Simulation summary

We ran PBE0 on rock-salt lead monotelluride in #225 ((001) biaxial strain, ε = +2%) and found that its calculated smallest direct gap is 1.774 eV. When unstrained PbTe (rocksalt, Fm-3m) is measured, the smallest direct gap is 0.32 eV (300 K).
We ran DFT-PBE on GeSi₇C₈ in #156 (-2.25% strain applied along the [0001] axis) and found that its volume is 10.5 Å³/atom.
We ran PBE+D3(BJ) on BiSb3Se3Te3 in R3m (+2.4% biaxial strain in the (001) plane) and found that its strain normal to the (001) plane is -2.678 %.
We ran DFT-r2SCAN on WPbO₅ in #6 (same cell size and shape as HfWO₅) (remark: doubtful) and found that its hole mass (harmonic mean over directions) is 2.166 m_e.